DFT results

crystal	space group	method	result
tetragonal La$_2$Pt$_3$InSi$_4$	P-4m2	r2SCAN meta-GGA	imaginary part of the interband dielectric function at 0.5 eV 43; imaginary part of the interband dielectric function at 0.75 eV 26; imaginary part of the interband dielectric function at 1 eV 20; imaginary part of the interband dielectric function at 1.25 eV 16; imaginary part of the interband dielectric function at 1.5 eV 14; imaginary part of the interband dielectric function at 2 eV 15
triclinic La$_2$CuRuO$_6$	P-1	r2SCAN+U	La-site V$_{zz}$ 11.6 ×10²¹ V/m²; La-site field-gradient asymmetry parameter 0.91; La NQCC (absolute value) 57.8 MHz; highest nuclear quadrupole resonance frequency of lanthanum 11.3 MHz; Cu-site V$_{zz}$ -15.4 ×10²¹ V/m²; Cu-site field-gradient asymmetry parameter 0.46
monoclinic SbTe$_5$	P2/m	r2SCAN+rVV10	elastic constant C$_{11}$ 42.2 GPa; elastic constant C$_{12}$ 52.8 GPa; elastic constant C$_{13}$ 36.2 GPa; elastic constant C$_{22}$ 78.4 GPa; elastic constant C$_{23}$ 31.8 GPa; elastic constant C$_{33}$ 52.8 GPa
Cu3Au2Zn4	C2/m	r2SCAN meta-GGA	elastic constant C$_{46}$ -1.6 GPa